Calculated properties

crystal & space group & functional & remark & result \\
\hline
MnGdLiO$_{3}$ & Cmcm & r2SCAN+U & has imaginary modes & largest imaginary phonon frequency -207 cm-1 \\
TaScSbO$_{6}$ & P4$_{2}$nm & DFT-r2SCAN & has imaginary modes & largest imaginary phonon frequency -548 cm-1 \\
Cd$_{2}$K$_{2}$Ge$_{2}$O$_{7}$ & P$\bar{3}$1m & DFT-r2SCAN & has imaginary modes & largest imaginary phonon frequency -54 cm-1; highest phonon frequency ω$_{max}$ 922 cm-1; highest longitudinal-optic mode frequency at the Brillouin zone centre 922 cm-1 \\
Fe$_{2}$Cu$_{4}$Y$_{2}$Sr$_{4}$O$_{15}$ & Fmmm & r2SCAN+U & has imaginary modes & largest imaginary phonon frequency -97 cm-1 \\